HSE06 predicts that a Co-on-Hf substitution in ordered Hf$_{0.5}$Zr$_{0.5}$O$_2$ in No. 7 (polar orthorhombic phase, Hf and Zr in alternate (001) planes, charge -2, spin 3/2, about C1 symmetry, nucleus: Zr with 7 O at 1.98 to 2.29 Å, 3.6 Å from the atom with the most spin) has a Voronoi spin population of the atom of 0.004 electrons, a s-orbital spin population in the atom's PAW sphere of 0.001 electrons and an integrated d spin density inside the atomic PAW sphere of 0.003 electrons. r²SCAN ΔSCF on r²SCAN+rVV10 geometries predicts that a C atom (in C2H6N; bonded to 3 H and N; one of 2 alike) of the adsorbed product of the step SiH(NMe2)3 → SiH(NMe2)2* + NMe2* on bare Ge(100), with buckled dimers (p(2×2)) (coverage 0.78 per nm²) (remark: its lab check passed, but had no case like this; the product may have lower forms) has a C 1s core ionization energy (relative to the vacuum level of the surface with no adsorbate, calibrated using one experimental peak) of 290.06 eV. HISS gives Mg on Hf's site near the interface of monoclinic HfO2(001) on amorphous SiO2 (1.2 Å into the monoclinic HfO2 from interface 2, at a site bonded to 7 O) (remark: one site in one model; a metastable level in HSE06; involves a charge at which the stack's own anions bond to each other; the same calculation in HSE06 missed its lab check) a height of the +2/+1 charge-state transition level above the valence band maximum of monoclinic HfO$_2$ of 2.06 eV and a height of the +1/0 charge-state transition level above the valence band maximum of monoclinic HfO$_2$ of 1.78 eV. PBEsol ΔSCF on HSE06 geometries predicts that an O atom (bonded to 2 Si at 1.61 to 1.64 Å with an angle of 159°; 3.1 Å from the defect's centre; 0.7 Å into the amorphous SiO2 from the interface) at a Si dangling bond (backed by two Si and one Ge) (charge 0; spin moment 1 μB; 0.7 Å into the Si0.75Ge0.25 from the interface) in a stack of nitrided SiO$_2$ on Si$_{0.75}$Ge$_{0.25}$(110) strained in-plane to match Si (remark: atoms' shifts narrowly missed their lab check; one small model of the interface; the mean of any spin-split line) has an O 1s core-level shift (CLS) referenced to the same atom in the defect-free cell of -0.04 eV. r²SCAN gives an Al-on-La substitution next to a Zr-on-La substitution in hexagonal lanthana (charge +1, C1 but nearly Cs symmetry, local vibrational mode: the 3rd highest of 4 found about its light atoms) (remark: its lab check passed, but had no case like this) a ¹⁶O → ¹⁸O isotope shift of the harmonic frequency for an O atom 1.81 Å from the defect Al atom of -8.5 1/cm. r²SCAN predicts that Al-site Sn at the [1$\bar{1}$0] symmetric tilt Σ3 (111) grain boundary in CsCl-type RhAl (one solute atom per 0.61 nm²) (remark: not checked against measurements; the fracture surfaces are metastable) has a free-surface minus interface segregation energy per solute atom (Rice-Wang, negative = embrittling), with the most stable site on either fracture surface of -2.10 eV, an areal change in separation energy caused by the solute, for the most favorable site on either fracture surface of -0.55 J/m2 and a segregation energy at the free surface for the solute in its preferred site on either fracture surface, zero at a substitutional site in bulk RhAl (negative = segregates) of -2.89 eV. RPBE//r²SCAN+rVV10 predicts that the reaction Ga* + 3 F* + 2 Ga(NMe2)3(g) → Ga vacancy + 3 GaF(NMe2)2(g) at a top Ga atom (originally bonded to 6 F) on GaF$_3$(01$\bar{1}$2) surface at a six-coordinate site (2.01 nm² cell) (remark: r2SCAN+rVV10 missed its lab check on which materials etch) has an overall energy of reaction per atom etched of 1.21 eV. r²SCAN gives a Zn atom (bonded to 4 O; 3.87 Å from the defect) at interstitial H (charge -1; as a hydroxyl; nearest metals In at 2.5 Å, In at 2.7 Å, In at 2.8 Å, In at 2.8 Å and In at 3.1 Å) in amorphous ternary oxide containing indium and zinc in a mole ratio of 1 to 1 (remark: not checked against measurements; a learned potential made the glass; it may ionize in a larger cell; metals trap two of the electrons, and in HSE06 such forms are almost never as stable as charge +1; without the cell's charged background, about 0.2 eV higher per unit of positive charge; with the core hole its sign may differ) a ΔE$_B$(Zn 1s, initial state) with respect to the pristine-film Zn average of -0.21 eV and an initial-state chemical shift of the Zn 1s XPS binding energy from the same atom's defect-free value of 0.01 eV. HSE06 gives a Li-on-Dy substitution in cubic dysprosia (on the 8a site with 6 O neighbours at a mean 2.28 Å, with the pure elements as reservoirs) (remark: the guest's 4f shell is frozen; not checked against measurements) a formation energy with the Fermi level at midgap of 6.41 eV, a lowest-formation-energy charge state at midgap of -2 e and a defect formation energy at the valence band maximum (q = -2) of 11.88 eV. harmonic transition-state theory on rev-vdW-DF2 predicts that the dissociation of adsorbed HCOOH to adsorbed HCO and OH on the Mo(110) surface with PF$_3$ preadsorbed at a coverage of 3.6 nm⁻² (1.12 nm² cell) (remark: this method missed its lab check on clean surfaces' barriers; any barrier to entering the layer is left out) has a log10(reaction probability per collision from the gas) at 300 °C, site blocking by the layer ignored of 0.0. r²SCAN gives Sn-doped α-Ga$_2$O$_3$ (space group R-3c), 1.56% Sn on the Ga sublattice, 6.5×10²⁰ cm⁻³ (periodic array of neutral dopants, at the undoped r2SCAN lattice, no spin-orbit coupling) (remark: not checked against measurements) a Fermi energy referenced to the CBM (RBA, dopant-free host, same electron density) of 0.883 eV and a D(E$_F$) for rigid bands of the pure host at matched electron density of 1.3e+21 per eV per cm³. PBEsol ΔSCF on HSE06 geometries predicts that a Si atom (bonded to 4 N at 1.79 to 1.88 Å and 1 Si at 2.40 Å; bonded to the added Si; 6.2 Å into the amorphous Si3N4 from the other interface) at interstitial Si (charge 0; 6.6 Å into the amorphous Si3N4 from the interface) in a stack of SiO$_2$ film on Si$_3$N$_4$ (remark: atoms' shifts narrowly missed their lab check; one small model of the interface; includes a wider rearrangement of the stack; a bond of the stack has broken; the frozen core made Si's shifts 12% too large in test molecules) has a Si 2p CLS vs. mean BE inside defect-free a-Si$_3$N$_4$ of -0.70 eV, a Si 2p initial-state shift with respect to the average binding energy in the interior of the amorphous Si$_3$N$_4$ without the defect of -0.39 eV and a Si 2p final-state shift, referenced to the mean peak position in the interior of the pristine amorphous Si$_3$N$_4$ of -0.31 eV. HSE06 (relaxed in HSE06) predicts that H interstitial in amorphous In-W-O (In:W = 14:1) (156-atom sample no. 3) (remark: a learned potential made the glass; the activation energy is too high, to judge by measurements on In-Ga-Zn oxides) has an E$_m$ (long-range, from the deepest site), q = +1 of 1.33 eV. ωB97M-V//r²SCAN+rVV10 predicts that AlMe2(OiPr) adsorbed on aminated monoclinic HfO2(001), with 3.8 bridging NH2 and 3.8 bridging OH per nm² (coverage 0.95 per nm², intact) (remark: not checked against measurements; counts from the monomer, though the vapour can be largely dimers; the surface is metastable, as it has a lower form) has an adsorbate binding energy E$_b$ (more negative = stronger binding) of -2.57 eV. PBEsol on r²SCAN geometries gives vacancy-mediated Fe diffusion in ScAl intermetallic in No. 221 (on Sc's site, paired with a vacancy of Sc) (remark: not checked against measurements; activation energies built on it missed their lab check) an activation energy for migration in three dimensions of 1.45 eV and an E$_{saddle}$,max (solute hops) − E$_{min}$ (solute–vacancy pair) of 1.45 eV. ωB97M-V//ωB97X-D3(BJ) gives the gas-phase dissociative electron attachment e⁻ + Co(NH2)(iPr-amd) → Co(iPr-amd) + NH2⁻ (iPr-amd: N,N'-diisopropylacetamidinato) (remark: not checked against measurements) a minimum energy thermochemically required for the reaction at 0 K of 2.98 eV.